triclinic C10H8N2O2Se (No. 2) by r²SCAN+D3(BJ) => volume per atom 10.1 Å³/atom
tetragonal Ga2Mn (No. 123) by SCAN (remark: doubtful: it includes the strain energy of another functional's geometry) => E_form -0.18 eV/atom
W2Co3Al3 (P4mm) by EAM (force field) (remark: doubtful: it relaxed to a cell whose proportions differ from the given one's by over 8%) => arithmetic mean of the Voigt and Reuss shear moduli 47.54 GPa, aggregate Young's modulus Y (VRH) 128.0 GPa, c11 197.5 GPa, c12 90.14 GPa, c13 124.5 GPa, c33 177.0 GPa
Ba2Zn7Cd (P-4m2), +1% uniaxial strain along [110] by r²SCAN => volume per atom 22.8 Å³/atom
MgPb2SnTe3S (Pm) by HSE06 => computed direct gap E_g,dir 0.915 eV, harmonic average of the effective mass of holes over crystal directions 0.168 m_e
Ta5Mn4Ir (P4/mmm), +2.4% uniaxial strain along [110] by HSE06 => computed E_gap 0.00 eV
hexagonal Pt3CaSi2 (No. 191), in the unit cell of CaNi3Si2 by r²SCAN => bulk elastic modulus 413 GPa
rhombohedral Ag5Ge (No. 155) by WC (remark: doubtful: it includes the strain energy of another functional's geometry) => E_form 0.04 eV/atom
orthorhombic GaAl2Pd3Zr3 (No. 38) by r²SCAN => E_form -0.81 eV/atom
InGa2Al2P5 (C222) by LAK (remark: doubtful: it includes the strain energy of another functional's geometry) => E − E(I-4m2 ordering) -4.338 meV per atom
tetragonal InFe2Mn (No. 123) by HSE06 (remark: doubtful) => E_form 0.09 eV/atom
hexagonal Pt3NbS4Se4 (No. 187) by HSE06+D3(BJ) => density of states N(E) averaged over approximately E_F ± 0.4 eV 0.430 states/eV per atom
orthorhombic RuLaSi2 (No. 63) by PBEsol => density of states N(E) averaged over approximately E_F ± 0.2 eV 0.461 states/eV per atom, arithmetic mean of the Voigt and Reuss shear moduli 70.77 GPa, aggregate Young's modulus Y (VRH) 178.2 GPa, Poisson's ratio (Hill) 0.259, isotropic aggregate V_P 5.747 km/s, v_t (polycrystal) 3.279 km/s
monoclinic C6H8N2O2 (No. 14), under biaxial strain of +1.2% in the (001) plane by HSE06+D3(BJ) => electron band mass 2.55 m_e
tetragonal NiLaGeN (No. 129) by PET-OMat-S (machine-learned potential) => E_form -0.91 eV/atom
rhombohedral SnLiNaTeO6 (No. 146) by DD-PBE0 => computed E_gap 5.95 eV
rhombohedral Cd3PbS3Se (No. 160), pressurized to 6 GPa by HSE06 => volume per atom 26.0 Å³/atom
CuNi2AuIn2 (Cmmm), +1.5% uniaxial strain along [001] by PET-OMAD-S (machine-learned potential) => volume per atom 16.9 Å³/atom
W2FeB2 (P4/mbm), +1.5% uniaxial strain along [001], other dimensions held by PBEsol => computed E_gap 0.00 eV
monoclinic Al3Pd7 (No. 12), under biaxial strain of -2.4% in the (010) plane by r²SCAN => volume per atom 14.1 Å³/atom
orthorhombic platinum monosilicide (PtSi) (No. 59) by HSE06 => computed E_gap 0.00 eV; vs measured: PtSi (phase not stated): band gap = 0 eV (metallic, no gap)
monoclinic AgSbS16F6 (No. 15), pressurized to 0.5 GPa by DD-r²SCANH => computed E_gap 4.41 eV
monoclinic Mo8W2Nb (No. 12) by PBEsol => volume per atom 15.5 Å³/atom
orthorhombic TiZr3Se4 (No. 43), under biaxial strain of -2.4% in the (100) plane by r²SCAN => density of states N(E) averaged over approximately E_F ± 0.4 eV 0.481 states/eV per atom, strain-induced change in total energy 14.52 meV per atom, mean in-plane stress σ_∥ (positive = tensile) -5.088 GPa
tetragonal Ga4Cu4Pd4Ti2ZrHf (No. 121), pressurized to 7.5 GPa by PBEsol => volume per atom 14.0 Å³/atom
rhombohedral Ni2Ru6Sc3Y (No. 160) by r²SCAN => volume per atom 15.9 Å³/atom
zinc-blende CdS (F-43m) by r²SCAN => computed E_gap 1.54 eV; vs measured: band gap = 2.5 eV (β, zincblende)
cubic cobaltous oxide (CoO) (No. 216), FM configuration by rVV10 => net spin moment 1.31 μ_B/atom
triclinic InAlAg2STe3 (No. 1) by HSE06 => computed direct gap E_g,dir 1.585 eV, harmonic average of the effective mass of holes over crystal directions 0.323 m_e
tetragonal BiGaIr2Nb2 (No. 122) by r²SCAN+rVV10 => volume per atom 19.4 Å³/atom
rhombohedral Ga3ZnFe4 (No. 166) by HSE06 => computed E_gap 0.00 eV
monoclinic C4H10N2S4 (No. 14) by r²SCAN+D3(BJ) => mean first-shell distance at the S site 1.697 Å